Crystal & Symmetry & Theory & Shear modulus G [GPa] & Young's modulus E [GPa] & Negative ratio of transverse to axial strain & Density ρ [g/cm^3] & B [GPa] & A^U \\
\hline
intermetallic YTiCo & No. 129 & r2SCAN & 18.9 & 53.1 & 0.40 & 5.73 & 91.2 & 1.7 \\
Zr₃Se₂ (zirconium selenide) & No. 139 & r²SCAN+rVV10 & 51.4 & 124 & 0.21 & 6.62 & 54.3 & 2.4 \\
Sr₆N₂Te₃ & No. 139 & r²SCAN+rVV10 & 22.2 & 56.4 & 0.27 & 4.64 & 41.1 & 0.59 \\
intermetallic ZrRhPtCu & No. 47 & r2SCAN & 88.3 & 231 & 0.31 & 12.4 & 204 & 0.30 \\